Simulation summary

PBEsol run on α-cristobalite SiO₂(101) surface with 4.9 single silanol groups per nm², band of the skeletal bend at C bonded to three C and N (mixed with the skeletal bend at Mo bonded to three N and O; rock of CH3 bonded to C; one mode per cell) at the reacting site after the step O-H* + Mo(NtBu)2(NMe2)2 → O-Mo(NtBu)2(NMe2)* + HNMe2, 1.6 nm² cell (remark: not checked against measurements; the product may have lower forms; rough, from few k-points) finished: IR intensity per cell summed over both in-plane directions = 22 km/mol